First-principles data

rev-vdW-DF2 gives the band of the symmetric C-H stretch of CH3 bonded to Si (2 modes per cell) at the reacting site after the step O-H* + SiMe3(NC4H8) → O-SiMe2(NC4H8)* + CH4 on amorphous SiO2 with 4.1 OH per nm² (1.5 nm² cell) (remark: such values missed their lab check in r2SCAN+rVV10; one small patch, and a learned potential made the glass; the product may have lower forms) a harmonic wavenumber (intensity-weighted mean) of 2943 cm-1.